r²SCAN predicts that AgAlSe2 (P-4m2) (+2.4% biaxial strain in the (001) plane) has a strain normal to the (001) plane of -2.916 %.